Calculated properties

| compound | case | theory | remark | result |
|---|---|---|---|---|
| substitutional Y at the Al site in amorphous Al2O3 between two Ru(0001) electrodes | 2.4 Å from the electrode's outer plane at interface 1, at a site bonded to 3 O + 2 Ru, 10.5×10¹³ per cm² | HSE06 hybrid DFT | one site in one model; run without spin; a hybrid's energy for a metal is a doubtful reference; not checked against measurements | formation energy at the electrode's Fermi level (against hcp Y and fcc Al) -0.37 eV |
| interstitial O in a stack of monoclinic HfO2(010) between TiN(001) electrodes with 7.5 more O per nm² | 8.1 Å from the electrode's outer plane at interface 1, in the monoclinic HfO2, 9.4×10¹³ per cm² | LAK | one site in one model; a lone defect's would differ; only one void was searched; not checked against measurements | E_form (EF = electrode Fermi level, μ referenced to molecular O2) -0.14 eV |
| interstitial N in a stack of amorphous HfO2 and amorphous SiO2 between TiN(001) electrodes with 1.7 more O per nm² | in the electrode's outer plane at interface 2 (with the amorphous SiO2), 8.6×10¹³ per cm² | HSE06 hybrid DFT | one site in one model; not checked against measurements | E_form (EF = electrode Fermi level, μ referenced to molecular N2) 1.44 eV |
| O vacancy in a stack of monoclinic HfO2(010) sandwiched between Mo(110) electrodes | 6.6 Å from the electrode's outer plane at interface 2, in the monoclinic HfO2, at a site bonded to 4 Hf, 9.4×10¹³ per cm² | LAK | one site in one model; only metastable here; not checked against measurements | E_form (EF = electrode Fermi level, μ referenced to molecular O2) 6.65 eV; oxygen scavenging energy of this site, with the O ending as an interstitial in the electrode interior (negative = favorable) 6.04 eV; energy change on moving this site's O atom to the closer interface (negative if energetically favorable) 1.72 eV |